Ga3Se2S (Cm) by PBE+D3(BJ) -> volume 23.6 Å³/atom
RuCoNiGe₆ (ruthenium cobalt nickel germanide) (P3m1, #156), (112̄0) facet, 6.1 Å thin film by PBE -> mean distance to the closest neighbouring atom 2.432 Å, geometric slab thickness excluding atomic radii 4.260 Å, min. internuclear distance 2.366 Å
Sc-Al compound ScAl (R3̄m, #166) by PBEsol -> volume 18.7 Å³/atom
SrCu₄As₂ (strontium copper arsenide) (R3̄m, #166) by optB88-vdW -> D(E) averaged from about 0.4 eV below to about 0.4 eV above E_F 0.208 states/eV per atom